{"formula": "orthorhombic Ba3As4", "sg": "Fdd2", "xc": "r2SCAN+rVV10", "shear modulus G [GPa]": 20, "Young's modulus (Y) [GPa]": 50}
{"formula": "orthorhombic LaSnBi", "sg": "Cmcm", "xc": "r2SCAN+rVV10", "shear modulus G [GPa]": 35, "Young's modulus (Y) [GPa]": 88}